RPBE//r2SCAN+rVV10 predicts that the reaction O-H* + InMe3 → O-InMe2* + CH4 (first ligand exchange) on dried amorphous SiO2, with strained, exposed Si and 1.4 free OH per nm² (1.45 nm² cell) (remark: not checked against measurements; one patch of a glass that a learned potential made) has a reaction energy with reactants and products at infinite separation of -0.84 eV, a reaction energy ΔE from non-interacting reactants to adsorbed products, desorption not included of -0.78 eV and a volatile by-product desorption energy of -0.06 eV.
LAK on r2SCAN geometries gives silicon-doped AlAs (F-43m) with a dopant concentration of 3.4×10²⁰ atoms/cm³ (1.56% of the aluminum replaced) (periodic array of neutral dopants, at the undoped r2SCAN lattice, no spin-orbit coupling) (remark: the same calculation in HSE06 missed its lab check) a computed dopant-induced band-gap change ΔEg between host-derived band edges of -0.024 eV.